DFT results

Task: estimate the rev-vdW-DF2//r2SCAN+rVV10 result for the etch step (*O)3Si(OH) + HF(g) + H2O(g) → (*O)2SiF(OH) + *OH + H2O(g) (HF breaking the Si-O back bond, with H2O as the proton's relay) on amorphous SiO2 with 2.1 OSiMe3 and 2.1 OH per nm² (at the Si that starts bonded to O at 1.60, O at 1.61, O at 1.62 and O at 1.65 Å, whose 1.61 Å bond breaks, 1.45 nm² cell) (remark: r2SCAN+rVV10 missed its lab check on barriers; a better way to the gas may need less; a higher saddle may lie on the way; a lower path may exist; one patch of a glass that a learned potential made; one site of one small amorphous model).
Answer: overall barrier height (greatest energy of any state above any preceding one, desorption steps included) 1.93 eV

Q: What does rev-vdW-DF2 give for inward diffusion of N at the Rh(100) surface (the most weakly bound atom of an adsorbed layer of 5.2 N atoms/nm² (3 per cell), with the others left on the surface, from its most stable site on the surface to that up to 2.15 Å deep) (remark: not checked against measurements)?
A: The overall activation energy (no ZPE) is 1.50 eV, the ZPE-corrected barrier minus uncorrected barrier is 0.01 eV and the pre-exponential factor at 300 °C is 4.2e+12 s⁻¹.